Ir₂LaMg₄(100) surface [P4₂/mnm], film thickness 8.4 Å / GGA-PBEsol / surface energy 1.35 J/m²
NaBa2O6I [Fm-3m], (110) surface, 8.8 Å film / GGA-PBEsol / surface energy 0.80 J/m²
YIrSn [Pnma], (001) surface, 8.0 Å film / r²SCAN / surface energy 1.44 J/m²
Zn₃Pd₂PtZr₃(101̄0) surface [P6̄2m], film thickness 6.2 Å / r²SCAN / surface energy 1.94 J/m²
Al₃ZnCa₃Ge₂(101̄0) surface [P6̄2m], film thickness 12.1 Å / BEEF-vdW (remark: doubtful: it includes the strain energy of another functional's geometry) / surface energy 0.89 J/m²
PdPtZrSc(110) surface [F4̄3m], film thickness 9.3 Å / PET-OMAD-S (machine-learned potential) / surface energy 1.25 J/m²
Ga₂In₃Mg₄(100) surface [C2/m], film thickness 9.2 Å / r²SCAN / surface energy 0.60 J/m²
NaICl₂(101̄0) surface [P6₃/mmc], film thickness 7.6 Å / PET-OMAD-S (machine-learned potential) / surface energy 0.06 J/m²